Calculated properties

Crystal  Method  Work of separation [J/m²]  Shortest distance across [Å]  Contact potential [eV]
Pm-3m BaNbO3(100) on R-3m Bi(01-12), fit 2  r2SCAN+rVV10  0.918  3.49  -1.89